* β-Si3N4(0001) with 6.0 NH2 and 6.0 NH per nm², reaction N-SiH3* + NH3 → N-SiH2(NH2)* + H2 (co-reactant's ligand exchange; following N-H* + SiH3(NiPr2) → N-SiH3* + HNiPr2; the grafted Si is bonded to one NH of the surface), 1.50 nm² cell: transition-state theory on ωB97M-V//r2SCAN+rVV10 with a CCSD(T) cluster correction (remark: r2SCAN+rVV10 missed its lab check on barriers) log10 of the rate constant of crossing the barrier in s⁻¹ (from the adsorbed state, 300 °C) -3.6, log10 of the rate constant of crossing the barrier in s⁻¹ (from the adsorbed state, 400 °C) -1.7
* amorphous SiO2 surface with 1.4 free OH/nm², etch step (*O)3Si(OH) + HF(g) → (*O)2SiF(OH) + *OH (HF breaking the Si-O back bond), at the Si that starts bonded to O at 1.62, O at 1.64, O at 1.64 and O at 1.66 Å, whose 1.64 Å bond breaks, 1.45 nm² cell: transition-state theory on HSE06-D3(BJ)//r2SCAN+rVV10 with a ωB97M-V cluster correction (remark: r2SCAN+rVV10 missed its lab check on barriers; a lower adsorbed state, with the proton already passed, may exist; one patch of a glass that a learned potential made; one site of one small amorphous model; the surface is metastable, as it has a lower form) log10 of the rate constant of crossing the barrier in s⁻¹ (from the adsorbed state, 25 °C) -6.9, log10 of the rate constant of crossing the barrier in s⁻¹ (from the adsorbed state, 250 °C) 1.1, log10 of the rate constant of crossing the barrier in s⁻¹ (from the adsorbed state, 600 °C) 5.4
* Si(001)-(2×1):H surface, apart from the reacting sites, reaction SiH3Cl(g) → SiH3* + Cl* (dissociative adsorption; SiH3 goes to the Ge atom and Cl to the Si atom) at neighbouring atoms of two dimers in one row (bare Si and bare Ge), 2.36 nm² cell: transition-state theory on r2SCAN+rVV10 (remark: this method missed its lab check on barriers) log10 of the rate constant of crossing the barrier in s⁻¹ (from the adsorbed state, 800 °C) 11.4, log10 of the rate constant of crossing the barrier in s⁻¹ (from the adsorbed state, 1000 °C) 11.6
* otherwise adsorbate-free Al0.25Ga0.75N(10-10) surface, reaction CH3* + H* → CH4(g) (recombinative desorption) at two bonded surface atoms (Ga-CH3 and N-H), 1.29 nm² cell: transition-state theory on r2SCAN+rVV10 (remark: this method missed its lab check on barriers; one random arrangement of the alloy) log10 of the rate constant of crossing the barrier in s⁻¹ (700 °C) 1.0, log10 of the rate constant of crossing the barrier in s⁻¹ (900 °C) 3.0, log10 of the rate constant of crossing the barrier in s⁻¹ (1100 °C) 4.5
* Pt(111) at a terrace loading of 0.9 Cl/nm², etch step *PtCl2 + *Cl → PtCl3(g) (the Pt is an adatom, and takes Cl from the terrace), 1.07 nm² cell: transition-state theory on rev-vdW-DF2//r2SCAN+rVV10 (remark: not checked against measurements; a higher saddle may lie on the way; its electronic state is in doubt; the products lie above the transition state) log10 of the rate constant of crossing the barrier in s⁻¹ (25 °C) 4.2, log10 of the rate constant of crossing the barrier in s⁻¹ (250 °C) 7.9, log10 of the rate constant of crossing the barrier in s⁻¹ (600 °C) 9.8
* Rh(111) at a terrace loading of 1.0 Cl/nm², etch step *Rh + *Cl → RhCl(g) (the Rh is an adatom, and takes Cl from the terrace), 0.99 nm² cell: transition-state theory on RPBE//r2SCAN+rVV10 (remark: not checked against measurements; its electronic state is in doubt; r2SCAN+rVV10's magnetism here may be an artefact; the products lie above the transition state) log10 of the rate constant of crossing the barrier in s⁻¹ (25 °C) 9.8, log10 of the rate constant of crossing the barrier in s⁻¹ (250 °C) 11.2, log10 of the rate constant of crossing the barrier in s⁻¹ (600 °C) 11.9
* otherwise Cl-saturated Si(001)(2×1) containing rebonded SB steps, reaction Cl* + H* → HCl(g) (recombinative desorption) at two neighbouring rebonded atoms at a step's foot (Si-Cl and Si-H), 4.73 nm² cell: transition-state theory on RPBE//r2SCAN+rVV10 (remark: r2SCAN+rVV10 missed its lab check on barriers; the products lie above the transition state; the saddle may be that of another motion) log10 of the rate constant of crossing the barrier in s⁻¹ (400 °C) -6.0, log10 of the rate constant of crossing the barrier in s⁻¹ (600 °C) -1.3, log10 of the rate constant of crossing the barrier in s⁻¹ (800 °C) 1.6, log10 of the rate constant of crossing the barrier in s⁻¹ (1000 °C) 3.6
* clean silicon (001) 2×1 surface under an equibiaxial in-plane strain of +3.0%, reaction Sn (second layer) + Si (top layer) → Sn (top layer) + Si (second layer) (direct exchange between the top two layers; the two bonded atoms swap places directly, with no adatom or vacancy to help), 2.51 nm² cell: transition-state theory on HSE06-D3(BJ)//r2SCAN+rVV10 (remark: not checked against measurements) log10 of the rate constant of crossing the barrier in s⁻¹ (400 °C) 2.2, log10 of the rate constant of crossing the barrier in s⁻¹ (600 °C) 4.8, log10 of the rate constant of crossing the barrier in s⁻¹ (800 °C) 6.4, log10 of the rate constant of crossing the barrier in s⁻¹ (1000 °C) 7.4
* amorphous InGaZnO4 with a surface OH concentration of 6.9 per nm², reaction O-H* + O-SiH2Cl* → (O)2SiH2* + HCl (later ligand exchange; following O-H* + SiH2Cl2 → O-SiH2Cl* + HCl; the grafted Si is bonded to one O of the surface), 1.16 nm² cell: transition-state theory on r2SCAN+rVV10 (remark: this method missed its lab check on barriers; may be largely strain; one patch of a glass that a learned potential made) log10 of the rate constant of crossing the barrier in s⁻¹ (100 °C) 2.5, log10 of the rate constant of crossing the barrier in s⁻¹ (200 °C) 4.3, log10 of the rate constant of crossing the barrier in s⁻¹ (300 °C) 5.4, log10 of the rate constant of crossing the barrier in s⁻¹ (400 °C) 6.3
* otherwise bare Ge(001)-(2×1), reaction SiH2* → Si* + H2(g) (elimination from an adsorbed fragment; the group's H leaves with one of its own H atoms) bridging neighbouring atoms of two dimers in one row (Ge and Ge), 2.56 nm² cell: transition-state theory on r2SCAN+rVV10 (remark: not checked against measurements) log10 of the rate constant of crossing the barrier in s⁻¹ (300 °C) -2.6, log10 of the rate constant of crossing the barrier in s⁻¹ (400 °C) -0.2, log10 of the rate constant of crossing the barrier in s⁻¹ (500 °C) 1.6
* AlN(0001) with 75% of the top-layer Al atoms terminated by NH2 and 25% by NH3, etch step *Al + *NH2 + HF(g) + NH3(g) → *Al-F + NH3(g) + NH3(g) (HF turning NH2 into NH3, with NH3 as the proton's relay), 1.00 nm² cell: transition-state theory on r2SCAN+rVV10 (remark: not checked against measurements; the polar slab has an unscreened field) log10 of the rate constant of crossing the barrier in s⁻¹ (from the adsorbed state, 25 °C) -14.3, log10 of the rate constant of crossing the barrier in s⁻¹ (from the adsorbed state, 250 °C) -3.1, log10 of the rate constant of crossing the barrier in s⁻¹ (from the adsorbed state, 600 °C) 2.8
* W(110) at a terrace loading of 3.5 Cl/nm², etch step *WO2 + *Cl → WO2Cl(g) (the W is an adatom, and takes Cl from the terrace), 1.13 nm² cell: transition-state theory on RPBE//r2SCAN+rVV10 (remark: not checked against measurements; a higher saddle may lie on the way; the products lie above the transition state) log10 of the rate constant of crossing the barrier in s⁻¹ (25 °C) -3.4, log10 of the rate constant of crossing the barrier in s⁻¹ (250 °C) 3.6, log10 of the rate constant of crossing the barrier in s⁻¹ (600 °C) 7.4
* clean GaN (11-20), reaction In (adatom) + Ga (top layer) → In (top layer) + Ga (adatom) (an adatom's exchange into the top layer), 1.14 nm² cell: transition-state theory on HSE06-D3(BJ)//r2SCAN+rVV10 (remark: not checked against measurements; its electronic state is in doubt) log10 of the rate constant of crossing the barrier in s⁻¹ (700 °C) 0.9, log10 of the rate constant of crossing the barrier in s⁻¹ (900 °C) 2.9, log10 of the rate constant of crossing the barrier in s⁻¹ (1100 °C) 4.4
* RuAl(110) surface carrying 1.0 F atoms per nm² on its terrace, etch step *AlF2 + *F → AlF3(g) (the Al is an adatom, and takes F from the terrace), 1.00 nm² cell: transition-state theory on r2SCAN+rVV10 (remark: not checked against measurements; r2SCAN+rVV10's magnetism here may be an artefact; the products lie above the transition state) log10 of the rate constant of crossing the barrier in s⁻¹ (25 °C) 8.5, log10 of the rate constant of crossing the barrier in s⁻¹ (250 °C) 10.3, log10 of the rate constant of crossing the barrier in s⁻¹ (600 °C) 11.4
* clean Si(001)-(2×1) with a single subsurface C dopant atom just under the site, reaction Si2H6(g) → Si2H5* + H* (dissociative adsorption) at the two atoms of one dimer (bare Si and bare Si), 2.36 nm² cell: transition-state theory on rev-vdW-DF2//r2SCAN+rVV10 (remark: r2SCAN+rVV10 missed its lab check on barriers) log10 of the rate constant of crossing the barrier in s⁻¹ (from the adsorbed state, 800 °C) 10.4, log10 of the rate constant of crossing the barrier in s⁻¹ (from the adsorbed state, 1000 °C) 10.6
* rutile SnO2(110), hydroxylated with 4.7 terminal OH/nm² and 4.7 bridging OH/nm², reaction O-H* + GaMe3 → O-GaMe2* + CH4 (first ligand exchange), 1.29 nm² cell: transition-state theory on HSE06-D3(BJ)//r2SCAN+rVV10 (remark: r2SCAN+rVV10 missed its lab check on barriers; a higher saddle may lie on the way; sensitive to the slab's thickness) log10 of the rate constant of crossing the barrier in s⁻¹ (from the adsorbed state, 400 °C) 9.5
* InF3(01-12), ligand transfer F* + Hacac → acac* + HF, which hands acac to a top In atom (originally bonded to 6 F), 1.17 nm² cell: transition-state theory on ωB97M-V//r2SCAN+rVV10 (remark: r2SCAN+rVV10 missed its lab check on barriers; the barrier may be largely the molecule's release from another site; the products lie above the transition state) log10 of the rate constant of crossing the barrier in s⁻¹ (from the adsorbed state, 150 °C) 5.5, log10 of the rate constant of crossing the barrier in s⁻¹ (from the adsorbed state, 250 °C) 7.0, log10 of the rate constant of crossing the barrier in s⁻¹ (from the adsorbed state, 350 °C) 8.1
* hydroxylated monoclinic HfO2(-111) with 2.3×10¹⁴ cm⁻² terminal and 2.3×10¹⁴ cm⁻² bridging OH groups, reaction O-H* + O-HfCl3* → (O)2HfCl2* + HCl (later ligand exchange; following O-H* + HfCl4 → O-HfCl3* + HCl; the grafted Hf is bonded to two O and one OH of the surface), 1.31 nm² cell: transition-state theory on ωB97M-V//r2SCAN+rVV10 (remark: r2SCAN+rVV10 missed its lab check on barriers; the products lie above the transition state) log10 of the rate constant of crossing the barrier in s⁻¹ (100 °C) -7.5, log10 of the rate constant of crossing the barrier in s⁻¹ (200 °C) -3.0, log10 of the rate constant of crossing the barrier in s⁻¹ (300 °C) -0.1, log10 of the rate constant of crossing the barrier in s⁻¹ (400 °C) 2.0
* hydroxylated monoclinic ZrO2(-111), with 4.5 bridging OH per nm², reaction O-H* + InMe3 → O-InMe2* + CH4 (first ligand exchange), 1.33 nm² cell: transition-state theory on HSE06-D3(BJ)//r2SCAN+rVV10 (remark: r2SCAN+rVV10 missed its lab check on barriers) log10 of the rate constant of crossing the barrier in s⁻¹ (from the adsorbed state, 100 °C) 3.1, log10 of the rate constant of crossing the barrier in s⁻¹ (from the adsorbed state, 200 °C) 5.3, log10 of the rate constant of crossing the barrier in s⁻¹ (from the adsorbed state, 300 °C) 6.7, log10 of the rate constant of crossing the barrier in s⁻¹ (from the adsorbed state, 400 °C) 7.7
* Cl-covered Si0.75Ge0.25(001)-(2×1) under −1.0% epitaxial strain, commensurate with Si, reaction SiCl2(g) + Cl* → SiCl3* (insertion in a surface bond) at a surface Si atom, 2.36 nm² cell: transition-state theory on HSE06-D3(BJ)//r2SCAN+rVV10 (remark: not checked against measurements; one random arrangement of the alloy) log10 of the rate constant of crossing the barrier in s⁻¹ (from the adsorbed state, 800 °C) 10.1, log10 of the rate constant of crossing the barrier in s⁻¹ (from the adsorbed state, 1000 °C) 10.3
* YF3 (010) surface, ligand transfer F* + Hacac → acac* + HF, which hands acac to a top Y atom (originally bonded to 8 F), 1.66 nm² cell: transition-state theory on r2SCAN+rVV10 (remark: this method missed its lab check on barriers; the products lie above the transition state) log10 of the rate constant of crossing the barrier in s⁻¹ (from the adsorbed state, 150 °C) 5.8, log10 of the rate constant of crossing the barrier in s⁻¹ (from the adsorbed state, 250 °C) 7.0, log10 of the rate constant of crossing the barrier in s⁻¹ (from the adsorbed state, 350 °C) 7.8
* NH2/H-terminated GaN(10-10), with one NH2 per surface Ga and one H per surface N, reaction N-H* + Hf(NMe2)4 → N-Hf(NMe2)3* + HNMe2 (first ligand exchange), 0.99 nm² cell: transition-state theory on rev-vdW-DF2//r2SCAN+rVV10 (remark: r2SCAN+rVV10 missed its lab check on barriers) log10 of the rate constant of crossing the barrier in s⁻¹ (from the adsorbed state, 100 °C) 4.0, log10 of the rate constant of crossing the barrier in s⁻¹ (from the adsorbed state, 200 °C) 5.7, log10 of the rate constant of crossing the barrier in s⁻¹ (from the adsorbed state, 300 °C) 6.8, log10 of the rate constant of crossing the barrier in s⁻¹ (from the adsorbed state, 400 °C) 7.5
* hydroxylated MgO(111) with 13.1 μ-OH per nm², reaction O-H* + MgCp2 → O-Mg(C5H5)* + CpH (first ligand exchange), 0.91 nm² cell: transition-state theory on rev-vdW-DF2//r2SCAN+rVV10 (remark: r2SCAN+rVV10 missed its lab check on barriers; a higher saddle may lie on the way; crowded by its periodic images) log10 of the rate constant of crossing the barrier in s⁻¹ (from the adsorbed state, 100 °C) 3.1, log10 of the rate constant of crossing the barrier in s⁻¹ (from the adsorbed state, 200 °C) 5.2, log10 of the rate constant of crossing the barrier in s⁻¹ (from the adsorbed state, 300 °C) 6.5, log10 of the rate constant of crossing the barrier in s⁻¹ (from the adsorbed state, 400 °C) 7.5
* otherwise clean 2×1-reconstructed Si(001) with one Sb atom at the closest like top site that shares no bond with the site, reaction H* + H* → H2(g) (recombinative desorption) at the two atoms of one dimer (Si-H and Si-H), 2.36 nm² cell: transition-state theory on r2SCAN+rVV10 (remark: this method missed its lab check on barriers) log10 of the rate constant of crossing the barrier in s⁻¹ (400 °C) -5.4, log10 of the rate constant of crossing the barrier in s⁻¹ (600 °C) -1.1, log10 of the rate constant of crossing the barrier in s⁻¹ (800 °C) 1.7, log10 of the rate constant of crossing the barrier in s⁻¹ (1000 °C) 3.5